Computed values

We ran r²SCAN+D3(BJ)-ATM on a Se_I center in ZnSr2O2I2 in C2/m (1-in-12 replacement) and found that its net spin moment of the cell is 1 μB and its largest spin moment on one atom is 0.500 μB. When Ni substituting for Si in Lu2SiO5 in P21/c (1 in 4) is calculated with r²SCAN+rVV10, the net spin moment of the cell is 2 μB and the largest spin moment on one atom is 1.209 μB. We ran TASK on a neutral V_Sb center (site 2 of 3) in Al4AsSb3 in P3m1 (72-atom simulation cell) (remark: doubtful) and found that its net spin moment of the cell is 0.500 μB and its largest spin moment on one atom is 0.041 μB. When a neutral V_Ti center in Ti2Ga2O7 in P2_1/c (44-atom simulation cell) is calculated with DFT (r2SCAN), the net spin moment of the cell is 2 μB and the largest spin moment on one atom is 0.687 μB. We ran rev-vdW-DF2 on a neutral Bi-on-Se antisite (next to 6 Sb) in BiSb5Se3Te6 in P3m1 (45-atom cell) (remark: doubtful) and found that its net spin moment of the cell is 0.424 μB and its largest spin moment on one atom is 0.049 μB. When a neutral V_As center (site 4 of 4) in Ga4InNAs4 in Cm (30-atom simulation cell) is calculated with r²SCAN+D3(BJ) (remark: doubtful: the moment doesn't fit the electron count, so bands are partly filled on this k-mesh), the net spin moment of the cell is 0.852 μB and the largest spin moment on one atom is 0.053 μB. We ran DFT-LDA on a Mg_V center in VNbO5 in Pnma (1-in-4 replacement) and found that its net spin moment of the cell is 3.001 μB and its largest spin moment on one atom is 0.765 μB. We ran TM on Sn substituting for Fe (site 2 of 2) in angelellite (Fe4As2O11) in P-1 (1 in 8) (remark: not the ground state; doubtful: the moment doesn't fit the electron count, so bands are partly filled on this k-mesh) and found that its net spin moment of the cell is 30.53 μB and its largest spin moment on one atom is 3.980 μB. We ran DFT (r2SCAN) on a P_Se center (site 1 of 3) in K2GeSe3 in P-1 (1-in-18 replacement) and found that its net spin moment of the cell is 1 μB and its largest spin moment on one atom is 0.417 μB. When a neutral Fe vacancy (site 2 of 2) in KFeSSe in P2 (48-atom cell) is calculated with DFT (PBEsol), the net spin moment of the cell is 2 μB and the largest spin moment on one atom is 2.582 μB. When a neutral O vacancy (next to 2 Sc and 1 Ta) in ScAlTa2O8 in P2/m (24-atom cell) is calculated with r²SCAN+rVV10 (remark: doubtful), the net spin moment of the cell is 0.500 μB and the largest spin moment on one atom is 0.188 μB. When a Si_As center in Fe4YAs2 in P4_2/mnm (1-in-8 replacement) is calculated with SOGGA (remark: doubtful), the net spin moment of the cell is 34.88 μB. When a Ga_Ni center (site 2 of 2) in WNiO4 in C2/m (1-in-4 replacement) is calculated with DFT (r2SCAN), the net spin moment of the cell is 5 μB and the largest spin moment on one atom is 1.601 μB. When a neutral Sr_Ba center in ReSrBa2O6 in R-3 (30-atom simulation cell) is calculated with DFT (r2SCAN), the net spin moment of the cell is 3 μB and the largest spin moment on one atom is 0.547 μB. When an I_Se center (2-fold site) in a sheet of GaSe2 (1-in-48 replacement) is calculated with vdW-DF2, the net spin moment of the cell is 1 μB and the largest spin moment on one atom is 0.182 μB. We ran DFT-LDA on a neutral V_Cs center (10-fold site) in CdCs3Br5 in I4/mcm (36-atom simulation cell) and found that its net spin moment of the cell is 0.967 μB and its largest spin moment on one atom is 0.123 μB.